Calculated properties

r²SCAN gives the (100) surface of Y2ZrAs3 (I4/mmm) (8.0 Å film) a density of states within about 0.2 eV of the Fermi level of 0.332 states/eV per atom. r²SCAN gives mercury replacing copper in orthorhombic YCuO3 (Pbcm, no. 57) (on 1 of 8 sublattice sites) a net spin moment of the cell of 1 μB and a largest spin moment on one atom of 0.221 μB. SevenNet-0 (machine-learned potential) predicts that tetragonal Pd2Ni (I4/mmm, no. 139) has a volume of 14.0 Å³ per atom. r2SCAN+D3(BJ) gives a nanosheet of orthorhombic ZrSSe (Pmn21, no. 31) (1 ML) a mean electron mass of 0.69 electron masses.